Simulation summary

Within r2SCAN+rVV10, C₂H₂₄Co₂N₂₂O₈ (P1̄, #2) is found to have a formation energy of -0.30 eV per atom.

Within r2SCAN+rVV10, C₁₄H₂₁N₃OS (P1̄, #2) is found to have a formation energy of -0.15 eV per atom.

La2PtSn2 (C2/m) was studied in r2SCAN meta-GGA, where its formation energy equals -1.05 eV per atom.

Within r2SCAN meta-GGA, Sc3Rh3Ge2Si (P-62m) is found to have a formation energy of -1.12 eV per atom.